1. Ba3CaZr4O12 in P-42m, No. 111: PBEsol (remark: doubtful: the cell and its end members may not have kept one structure) excess enthalpy over a mechanical mixture of I4/mcm BaZrO3 and I4/mcm CaZrO3 19.04 meV atom⁻¹